A Lu substitutional on Sr in strontium tungsten oxide (C2/c) (1 in every 4 substituted) was studied in WC (remark: doubtful: it includes the strain energy of another functional's geometry), where its substitution energy E_sub equals 1.10 eV.

LaYCu2Si2 (P-3m1) was studied in PET-OMat-S (machine-learned potential), where its elastic constant C44 equals 56.57 GPa, its ν (Hill average) equals 0.249, its aggregate compressional wave velocity VP equals 5.248 km/s, its shear sound speed (polycrystalline) equals 3.033 km/s and its Debye temperature derived from elastic moduli equals 369.9 K.

Within AM05, CrGaB2O6 (R-3) is found to have a largest atomic spin magnetic moment of 2.815 μ_B.

Within N12, the (101) surface of Hf5NbFe4 (P4/mmm) (6.1 Å film) (remark: doubtful: it includes the strain energy of another functional's geometry) is found to have a surface formation energy of 2.74 J m-2.

Within DFT (r2SCAN), a (111) slab of In2Pd (slab thickness of about 7 Å) (remark: doubtful) is found to have a near-Fermi-level density of states (DOS, window half-width ≈ 0.2 eV) of 0.522 states/eV per atom.

Within DFT (r2SCAN), a Zr substitutional on Hf (site 3 of 3) in Hf5N6Ti (P-6m2) (1 in every 20 substituted) is found to have a unit-cell parameter a of 3.115 Å, a unit-cell edge length c of 16.14 Å, an average distance from the dopant site to its 6 nearest neighbors of 2.274 Å and a ΔV_atom/V_atom of 0.155 %.

A Bi substitutional on Ge (4-fold site) in Ba2Cu4Ge3Sn (C222) (1 in every 9 substituted) was studied in DFT (r2SCAN), where its unit-cell parameter a equals 6.313 Å, its lattice constant b equals 6.339 Å, its unit-cell edge length c equals 10.60 Å, its average distance from the dopant site to its 4 nearest neighbors equals 2.851 Å and its ΔV_atom/V_atom equals 2.178 %.

ordered Cs0.25Rb0.75Au (R-3m) was studied in DFT-PBEsol, where its Voigt–Reuss–Hill shear modulus equals 8.39 GPa, its modulus of elasticity (Hill average) equals 21.40 GPa, its elastic constant C11 equals 28.82 GPa, its elastic constant C12 equals 10.29 GPa and its elastic constant C13 equals 8.56 GPa.